Computed values

r2SCAN on r2SCAN+rVV10 geometries predicts that a surface O atom (bonded to 2 H and Al; accepting an H bond from O, donating an H bond to O; 0.1 Å above the adsorbate-free surface's top heavy atom) beside reacted HCl (split into Cl (on Al) and H (on O)) on hydroxylated α-Al2O3(1-102), with 4.1 terminal OH and 4.1 bridging OH per nm² (coverage 0.82 per nm²) (remark: other products may be lower) has a net Bader charge of the oxygen atom in the ground state of -1.45 e and a Q<sub>Bader</sub> of O (final state, incl. core-hole charge) of -0.87 e.
r2SCAN meta-GGA predicts that the complex formed by a Hf-on-Y substitution and a Zr-on-Y substitution in cubic Y<sub>2</sub>O<sub>3</sub> (Ia-3) (q = 0, 6-fold coordinated Y site, host Y–O bond lengths 2.25–2.33 Å) has a Bader effective charge of an individual O atom at a distance of 1.3 Å from the defect center of -1.40 e, a Bader effective charge of an individual O atom at a distance of 2.6 Å from the defect center of -1.44 e, an average Bader charge of 2 O atoms 2.7 Å from the defect center of -1.44 e, an average Bader charge of 2 O atoms 2.8 Å from the defect center of -1.45 e, a Bader effective charge of an individual Y atom at a distance of 2.9 Å from the defect center of 2.21 e and an average Bader charge of 2 O atoms 3.1 Å from the defect center of -1.46 e.
r2SCAN meta-GGA predicts that Zr on Si's site next to interstitial Cu in alpha-quartz SiO2 (P3221) (charge +1, atom: O with 1 Si at 1.63 Å, 1 Zr at 2.00 Å and 1 Cu at 2.04 Å, 2.0 Å from the defect) has a net Bader charge on O in the ground state of -1.45 e and an O Bader charge variation ΔQ with respect to the perfect lattice of 0.18 e.
r2SCAN meta-GGA gives Si on Hf's site next to Zr on Hf's site in monoclinic HfO2 (P21/c) (charge 0) a Bader effective charge of an individual O atom at a distance of 3.9 Å from the defect center of -1.30 e, a Bader effective charge of an individual Hf atom at a distance of 4.1 Å from the defect center of 2.65 e and a Bader effective charge of an individual Hf atom at a distance of 4.2 Å from the defect center of 2.64 e.
r2SCAN on r2SCAN+rVV10 geometries gives a surface O atom (bonded to 2 H and Ga; 0.1 Å below the adsorbate-free surface's top heavy atom) beside intact adsorbed MoF6 on OH-terminated β-Ga<sub>2</sub>O<sub>3</sub>(010) with 5.8 terminal and 5.8 bridging hydroxyls per nm² (areal coverage of 0.73 per square nanometer) (remark: at best metastable, as a reacted form is lower; a bond of the surface opens) a net Bader charge of the oxygen atom in the ground state of -1.27 e and a Q<sub>Bader</sub> of O (final state, incl. core-hole charge) of -1.03 e.
r2SCAN meta-GGA predicts that the complex formed by a F-on-O substitution and a Zr-on-La substitution in hexagonal La<sub>2</sub>O<sub>3</sub> (q = +2, O site (6 × La, 2.73 Å)) has a Bader effective charge of an individual O atom at a distance of 2.0 Å from the defect center of -1.36 e, a Bader effective charge of an individual O atom at a distance of 2.1 Å from the defect center of -1.35 e, a Bader effective charge of an individual O atom at a distance of 2.5 Å from the defect center of -1.42 e, a Bader effective charge of an individual La atom at a distance of 3.0 Å from the defect center of 2.12 e, an average Bader charge of 2 La atoms 3.1 Å from the defect center of 2.11 e and a Bader effective charge of an individual La atom at a distance of 3.2 Å from the defect center of 2.10 e.
r2SCAN on r2SCAN+rVV10 geometries gives a surface O atom (bonded to 3 Zn, and to Sn of the adsorbate; 0.1 Å below the adsorbate-free surface's top heavy atom) beside the adsorbed product of the step Sn(NMe2)4 → Sn(NMe2)3* + NMe2* on bare wurtzite ZnO(10-10) surface (areal coverage of 0.75 per square nanometer) (remark: the product may have lower forms) a net Bader charge of the oxygen atom in the ground state of -1.28 e and a Q<sub>Bader</sub> of O (final state, incl. core-hole charge) of -0.81 e.
r2SCAN on r2SCAN+rVV10 geometries predicts that a surface O atom (bonded to H and 2 Zr; donating an H bond to O; 0.1 Å above the adsorbate-free surface's top heavy atom) beside reacted acetylacetone (enol) (split into C5H7O2 (on Zr) and H (on O)) on bare m-ZrO<sub>2</sub>(001) surface (areal coverage of 0.93 per square nanometer) (remark: the surface is metastable, as it has a lower form; other products may be lower) has a net Bader charge of the oxygen atom in the ground state of -1.40 e and a Q<sub>Bader</sub> of O (final state, incl. core-hole charge) of -0.85 e.